Simulation summary

- Li$_2$GeTe$_3$ [Cc, monoclinic]: GGA-PBEsol calculated energy gap 0.5 eV
- LaIrBiO6 [P-31c], on the lattice of LaIrSbO6: MS-B86bl calculated energy gap 0.0 eV
- Cu$_2$CaGeS$_2$Se$_2$ [C2, monoclinic]: LDA calculated energy gap 0.8 eV
- C$_{10}$H$_4$Cl$_2$N$_4$Se$_4$ [P2$_1$/c, monoclinic], on the lattice of C10H4Cl2N4S4: HSE06+D3 calculated energy gap 2.1 eV